First-principles data

* tetragonal TlInTe<sub>2</sub>: r²SCAN+rVV10 mass per unit volume 7.27 g/cm^3, decomposition energy ΔE<sub>d</sub> (compound minus competing phases) -82 meV atom⁻¹, cohesive energy 2.98 eV per atom
* Hf14ZrTaO32 in P1: r²SCAN rigidity modulus 101 GPa, Young's modulus 263 GPa
* cubic Laves phase LaAl2 in Fd-3m, (331) surface: r²SCAN γ<sub>surf</sub> 1.1 J/m²
* Na<sub>5</sub>P<sub>3</sub>O<sub>10</sub> in C2/c, no. 15: G0W0 from r²SCAN computed min. direct gap (G0W0, incl. SOC) 8.80 eV, computed E<sub>g</sub>,dir − E<sub>g</sub> (G0W0+SOC) 0.16 eV
* TiTa<sub>6</sub>Mo<sub>5</sub> in Cmmm, no. 65: r²SCAN mass per unit volume 13.32 g/cm^3, decomposition energy ΔE<sub>d</sub> (compound minus competing phases) 19 meV atom⁻¹, cohesive energy 6.87 eV per atom, density of states at the Fermi energy 0.91 per eV per atom
* Pb<sub>2</sub>Ti<sub>3</sub>O<sub>8</sub> in C2/m, no. 12: r²SCAN V/N 14 Å³ per atom
* Sc<sub>5</sub>Ga<sub>6</sub> in Cmmm, no. 65: r²SCAN V/N 20 Å³ per atom
* Tl<sub>3</sub>BSe<sub>3</sub>(10-1) slab in P2<sub>1</sub>/m, no. 11: r²SCAN γ<sub>surf</sub> 0.1 J/m²